zircon-type hafnium silicate, pair made of Ti substituting for Hf and a Si-site vacancy, lowest-energy structure taken separately for each charge
functional: DD-r²SCAN
remark: the supercell may bias an open shell's anisotropy; not checked against measurements
lowest of the three principal elastic dipole components, charge -3, Fermi level pinned to the VBM (positive = lattice dilation): 6.6 eV
P2 (principal elastic dipole components ordered P1 ≤ P2 ≤ P3, positive = expansive), q = -3, EF = E_VBM: 6.9 eV
largest elastic dipole eigenvalue at charge -3, Fermi energy at the valence-band maximum (positive if the lattice expands): 18.1 eV

baddeleyite (zirconia), pair made of Mg substituting for Zr and Nb substituting for Zr, lowest-energy structure taken separately for each charge
functional: DD-r²SCAN
remark: not checked against measurements
lowest of the three principal elastic dipole components, charge -1, Fermi level pinned to the VBM (positive = lattice dilation): -9.8 eV
P2 (principal elastic dipole components ordered P1 ≤ P2 ≤ P3, positive = expansive), q = -1, EF = E_VBM: -4.8 eV
largest elastic dipole eigenvalue at charge -1, Fermi energy at the valence-band maximum (positive if the lattice expands): -2.7 eV

corundum (alumina), pair made of F substituting for O and Ga substituting for Al, lowest-energy structure taken separately for each charge
functional: r²SCAN
remark: not checked against measurements
lowest of the three principal elastic dipole components, charge -1, Fermi level pinned to the VBM (positive = lattice dilation): 12.4 eV
P2 (principal elastic dipole components ordered P1 ≤ P2 ≤ P3, positive = expansive), q = -1, EF = E_VBM: 26.8 eV
largest elastic dipole eigenvalue at charge -1, Fermi energy at the valence-band maximum (positive if the lattice expands): 29.7 eV

4H-silicon carbide, pair made of Al substituting for Si and a C interstitial, lowest-energy structure taken separately for each charge
functional: r²SCAN
remark: not checked against measurements
lowest of the three principal elastic dipole components, charge +1, Fermi level pinned to the VBM (positive = lattice dilation): 14.5 eV
P2 (principal elastic dipole components ordered P1 ≤ P2 ≤ P3, positive = expansive), q = +1, EF = E_VBM: 18.2 eV
largest elastic dipole eigenvalue at charge +1, Fermi energy at the valence-band maximum (positive if the lattice expands): 27.2 eV

m-hafnium oxide, pair made of Ba substituting for Hf and Ta substituting for Hf, lowest-energy structure taken separately for each charge
functional: DD-r²SCAN
remark: the spin is unsure; the pair may not be bound; the supercell may bias an open shell's anisotropy; not checked against measurements
lowest of the three principal elastic dipole components, charge -3, Fermi level pinned to the VBM (positive = lattice dilation): 20.4 eV
P2 (principal elastic dipole components ordered P1 ≤ P2 ≤ P3, positive = expansive), q = -3, EF = E_VBM: 27.3 eV
largest elastic dipole eigenvalue at charge -3, Fermi energy at the valence-band maximum (positive if the lattice expands): 42.2 eV